When neutral As on the Ga site (As_Ga) (site 4 of 4) in Ga4Al2As5Sb (space group P3m1) (36-site supercell) is calculated with DFT (PBE) (remark: doubtful), the net spin magnetisation per cell is 0.110 μB and the highest spin moment of any atom is 0.012 μB. When CuAu-ordered Al0.5Ga0.5As (space group P-4m2) is calculated with r2SCAN+D3(BJ), the volume is 22.6 Å3/atom. When the eta-AuSn4 (001) surface (space group Ccce) (thickness t = 9.8 Å) is calculated with DFT (PBE) (remark: doubtful), the DOS near EF (about ±0.2 eV) is 0.471 states/eV per atom. When P substituting for Ge in Pb2CGe (space group P-4m2) (12.5% P) is calculated with DFT (PBEsol), the DOS near EF (about ±0.4 eV) is 0.301 states/eV per atom. When the (110) surface of WGeSi (space group I4mm) (9.3 Å film) is calculated with DFT (PBE), the E_vac − EF is 4.37 eV. We ran r2SCAN meta-GGA on the B1 PbS (001) surface (thickness t = 12.0 Å) and found that its ionization potential (IP) is 4.66 eV. As measured, PbS (Fm-3m) has an ionisation energy of 5 eV (photoemission threshold). When a (100) slab of Fe4Co (roughly 11 Å in thickness, corresponding to a {211} face of the cubic parent) is calculated with DFT (PBE), the DOS near EF (about ±0.2 eV) is 0.689 states/eV per atom, the spin polarisation near the Fermi level is -19.97 % and the highest spin moment of any atom is 2.787 μB. When a two-dimensional structure of HfSnS2Se2 (space group Pm) (1 ML) is calculated with PBE+D3(BJ), the cleavage energy Ecl is 0.35 J/m^2. When the GeSiN2O (001) surface (space group P2_1) (thickness t = 14.4 Å) is calculated with r2SCAN+D3(BJ)-ATM, the ionization potential (IP) is 6.70 eV. When Co on the Fe site (Co_Fe) in KFeTe2 (space group C2/c) (+3% biaxial strain in the (010) plane, 1/8 doping) is calculated with MACE-MPA-0 (machine-learned potential), the energy of substitution is 0.13 eV. We ran PBE+D3(BJ) on a neutral vacancy on the S sublattice (V_S) (site 3 of 4) in NbW3S8 (space group Pmm2) (24-site supercell) and found that its DOS near EF (about ±0.4 eV) is 0.239 states/eV per atom. When C on the N site (C_N) (site 1 of 5) in ordered Sc0.625Al0.375N (space group P-6m2) (doped with 12.5% carbon) is calculated with HSE06 hybrid DFT (remark: doubtful), the calculated largest energy gap near the Fermi level is 0.935 eV.